DFT results

The (100) surface of CeRh2P2 [P4/nmm] (ending in CeRh2P2 over CeRh2P2) was studied in r²SCAN, where its outward relaxation of surface Ce atoms relative to the slab center equals -0.06 Å.

the BiInO$_{3}$ (110) surface [C2/c] (terminated by half a plane of In over O) was studied in r²SCAN, where its outward relaxation of surface In atoms relative to the slab center equals -0.57 Å.

O vacancy in DyNbO4 [I41/a] was studied in r2SCAN with HSE06 band edges (remark: further charges may be stable), where its 0–0 transition energy for hole capture starting from charge state +1 equals 3.23 eV, its Franck-Condon shift d$_{FC}$ for capture of a hole by a center of charge +1 equals 1.21 eV, its average phonon energy ⟨ħω⟩ for hole trapping at a defect of charge +1 equals 51 meV, its Huang–Rhys factor S (lower bound, hole capture, q = +1) equals 23.6, its classical barrier height E$_{b}$ for nonradiative h⁺ capture at q = +1 equals 0.84 eV and its PL peak position for radiative hole capture by the +1 charge state equals 2.02 eV.

An interstitial H atom in AsCdGeP [Cc] was studied in HSE, where its trap level E$_{t}$ − E$_{v}$ (0/1+) equals 1.03 eV and its donor ionization energy (0/1+) equals 0.00 eV.

A Sc–B defect pair (Sc$_\text{Mg}$–B$_\text{Mg}$) in MgO was studied in PBE0, where its trap level E$_{t}$ − E$_{v}$ (1+/2+) equals 5.73 eV, its trap level E$_{t}$ − E$_{v}$ (0/1+) equals 6.16 eV and its acceptor ionization energy (1-/0) equals 6.25 eV.

A Si–Al defect pair (Si$_\text{Hf}$–Al$_\text{Si}$) in HfO$_{4}$Si [I4$_{1}$/amd] was studied in r²SCAN (remark: Al_Si–Si_Hf(+1) can rearrange into a lower defect; Al_Si–Si_Hf can rearrange into a lower defect; the host may rearrange around Al_Si–Si_Hf(+1)), where its association energy for (Al$_\text{Si}$-Si$_\text{Hf}$)$^{1+}$ from Al$_\text{Si}^{0}$ + Si$_\text{Hf}^{1+}$ (positive means attraction) equals 0.97 eV.

Within r²SCAN, the Ga$_{12}$Mn (110) surface [Im$\bar{3}$m] (terminated by Ga over Ga and, on the other side, terminated by 4 Ga over MnGa$_{2}$) is found to have a mean surface energy γ of 0.76 J/m² and an isotropic part of the mean tensile surface stress of 1.1 N/m.

Within r2SCAN with HSE06 band edges, a Ca monovacancy in antiperovskite Ca$_{3}$OSn is found to have an acceptor ionization energy (1-/0) of 0.00 eV, a trap depth E$_{c}$ − E$_{t}$ (1-/0) of 0.37 eV, a trap level E$_{t}$ − E$_{v}$ (2-/1-) of 0.01 eV and a trap depth E$_{c}$ − E$_{t}$ (2-/1-) of 0.35 eV.